DFT results

reaction Ru(hfac)2(CO)2* → Ru(CF3C(O)CC(CF3)O)(hfac)(CO)2* + H* on Ru(0001) precovered with 12.6 Si per nm², 1.59 nm² cell, hfac: hexafluoroacetylacetonate by RPBE//rev-vdW-DF2 (remark: the layer has a lower arrangement that the search missed; the layer rearranges into a lower form than its reference; the search may have missed a lower arrangement of the layer) -> transition-state level on the energy profile, with the gas-phase reactant as zero 2.45 eV
Mo(CH₂CHCHCH₂)₃* → Mo(CH₂CHCHCH₂)₂* + CH₂CHCHCH₂* on Mo(110) precovered with 11.4 O atoms/nm², 1.75 nm² of surface per periodic cell by rev-vdW-DF2 (remark: this method missed its lab check on clean surfaces' barriers; the layer has a lower arrangement that the search missed; the barrier may be far too high, as the path may not begin at the reactant's lowest pose; the layer rearranges into a higher form than its reference, and a lower one may exist; any barrier to entering the layer is left out; only an estimate, as no saddle converged) -> transition-state level on the energy profile, with the gas-phase reactant as zero 0.08 eV
reaction chd* → cyclo[CH2CHCHCHCHCH]* + H* on Rh(111) precovered with 1.9 (Cp) per nm², 1.57 nm² cell, chd: 1,3-cyclohexadiene by rev-vdW-DF2 (remark: this method missed its lab check on clean surfaces' barriers; any barrier to entering the layer is left out) -> transition-state level on the energy profile, with the gas-phase reactant as zero -1.81 eV
dissociation of adsorbed O₂ into 2 adsorbed O on Ir(111) precovered with 1.9 hexafluoroacetylacetonate per nm², 1.61 nm² cell, hfac: hexafluoroacetylacetonate by optB88-vdW//rev-vdW-DF2 (remark: the same calculation in rev-vdW-DF2 missed its lab check on clean surfaces' barriers; any barrier to entering the layer is left out) -> transition-state level on the energy profile, with the gas-phase reactant as zero -1.38 eV